amorphous InGaZnO4 cooled from the melt at 270 K/ps, O atom (bonded to 1 In and 3 Zn at 1.89 to 2.14 Å), non-defective cell, melt-quench realization 4 by LAK on r2SCAN geometries (remark: such values missed their lab check; a learned potential made the glass; the sign means little, as η is near 1) => ¹⁷O C_Q -1.33 MHz
amorphous In-Ga-Zn-O (In:Ga:Zn = 1:1:4), O atom (bonded to 2 Ga and 1 Zn; 3.82 Å from the defect) at an O vacancy holding one H (charge -1; as H on metal; the missing O was bonded to 1 In and 3 Zn; nearest metals Ga at 1.5 Å, In at 1.8 Å, Zn at 2.5 Å, Zn at 2.6 Å and Zn at 3.3 Å) by HSE06 on r2SCAN geometries (remark: such values missed their lab check; a learned potential made the glass; metals trap two of the electrons, and in HSE06 such forms are almost never as stable as charge +1) => ¹⁷O C_Q 5.65 MHz
amorphous In-Ga-Zn-O (In:Ga:Zn = 1:3:6), O atom (bonded to 1 Ga and 3 Zn; 3.30 Å from the defect) at an O vacancy holding two H (charge 0; as two H on metals; the missing O was bonded to 1 In, 1 Ga and 1 Zn; nearest metals Ga at 2.2 Å, Zn at 2.2 Å, In at 2.3 Å, Zn at 3.3 Å and Zn at 3.5 Å) by DFT (r2SCAN) (remark: such values missed their lab check; a learned potential made the glass) => ¹⁷O C_Q 0.78 MHz, quadrupolar asymmetry 0.88
amorphous In-Ga-Zn-O (In:Ga:Zn = 2:1:1), O atom (bonded to 1 In, 1 Ga and 1 Zn; 3.77 Å from the defect) at interstitial H (charge +1; as a hydroxyl; nearest metals Zn at 2.6 Å, In at 2.6 Å, In at 2.6 Å, Zn at 3.0 Å and Ga at 3.0 Å) by LAK on r2SCAN geometries (remark: such values missed their lab check; a learned potential made the glass) => ¹⁷O C_Q 4.64 MHz
amorphous In-Ga-Zn-O (In:Ga:Zn = 3:1:1), O atom (bonded to 2 In and 2 Zn; 3.40 Å from the defect) at interstitial H (charge +1; as a hydroxyl; nearest metals Zn at 2.4 Å, Zn at 2.4 Å, In at 2.6 Å, Zn at 2.8 Å and Zn at 2.9 Å) by HSE06 on r2SCAN geometries (remark: such values missed their lab check; a learned potential made the glass) => ¹⁷O C_Q 5.09 MHz